First-principles data

r2SCAN+rVV10 shifted to the HSE06 gap predicts that TlCaTeI (space group R3m) has an ordinary refractive index at 589 nm of 2.64 and a RI at 589 nm (along c) of 2.70.

r²SCAN predicts that Ba2OsO5(OH) (space group Cm) has a V/N of 14.5 Å³/atom.